DFT results

PBEsol predicts that the (100) surface of CaMnF6 (C2/m) (7.8 Å film) has a net spin moment of 0.4 Bohr magnetons per atom.

r²SCAN gives the V-Sn compound VSn₂ (P6₂22, no. 180) a net spin moment of 0.3 Bohr magnetons per atom.

PBEsol predicts that NdNi2Sb2 (P4/nmm) has a net spin moment of 0.7 Bohr magnetons per atom.

HISS predicts that the (10-10) surface of Co5Pd (P-3m1) (6.6 Å film) (remark: doubtful: the cells may be in different spin or electronic states, so their differences needn't come from the stated change) has a net spin moment of 1.8 Bohr magnetons per atom.

PBEsol predicts that a (110)-oriented surface of cesium osmium chloride (Cs₂OsCl₆) (Fm3̄m, no. 225) (10.8 Å thick film) has a net spin moment of 0.2 Bohr magnetons per atom.

HSE06 gives a (112̄0)-oriented surface of potassium rhodium fluoride (KRhF₆) (R3̄m, no. 166) (3.8 Å thick film) a net spin moment of 0.2 Bohr magnetons per atom.

r²SCAN predicts that the (100) surface of KMnTe2 (I-4m2) (6.4 Å film) has a net spin moment of 1.0 Bohr magnetons per atom.

PBEsol gives a (112̄0)-oriented surface of Co-Pt-Cu compound CoPt₃Cu₃ (R3m, no. 160) (5.3 Å thick film) a net spin moment of 0.3 Bohr magnetons per atom.

HSE12s gives the Ni-Co compound Ni₃Co (P6₃/mmc, no. 194) (remark: doubtful: the cell isn't fully relaxed) a net spin moment of 1.3 Bohr magnetons per atom. Experiment gives Co0.25Ni0.75 (alloy, Fm-3m) a saturation moment per atom of 0.89 μB.

vdW-DF2 gives europium chloride (EuCl₂) (Pnma, no. 62) a net spin moment of 2.3 Bohr magnetons per atom.

r²SCAN gives Co2Ge (Pnma) a net spin moment of 0.6 Bohr magnetons per atom.

HISS gives a (0001)-oriented surface of Fe-Co compound Fe₆Co (R3̄m, no. 166) (17.0 Å thick film) (remark: doubtful: the cells may be in different spin or electronic states, so their differences needn't come from the stated change) a net spin moment of 2.7 Bohr magnetons per atom.